DFT results

DFT-LDA predicts that Ge1 La2 Li2 Si2 [#36] (remark: doubtful: it includes the strain energy of another functional's geometry) has a ΔE_mix vs. Cmcm Li2La2Ge3 and Cmcm Li2La2Si3 of 16.37 meV/atom.